K2PS5 [P-1] / r2SCAN + SOC / energy separation of the spin-split valence bands 0.00 meV / valence-band spin-splitting strength αv 0.00 eV Å / spin splitting of the conduction band 0.00 meV / conduction-band spin-splitting coefficient α 0.00 eV Å
PdTeO4 [C2/c, No. 15] / r2SCAN + SOC / energy separation of the spin-split valence bands 0.00 meV / valence-band spin-splitting strength αv 0.00 eV Å / spin splitting of the conduction band 0.00 meV / conduction-band spin-splitting coefficient α 0.00 eV Å
C11H10O2 [P-1] / r2SCAN + SOC / energy separation of the spin-split valence bands 0.00 meV / valence-band spin-splitting strength αv 0.00 eV Å / spin splitting of the conduction band 0.00 meV / conduction-band spin-splitting coefficient α 0.00 eV Å
CaAl2SiO4(OH)4 [I4_1/a, No. 88] / r2SCAN + SOC / energy separation of the spin-split valence bands 0.00 meV / valence-band spin-splitting strength αv 0.00 eV Å / spin splitting of the conduction band 0.00 meV / conduction-band spin-splitting coefficient α 0.00 eV Å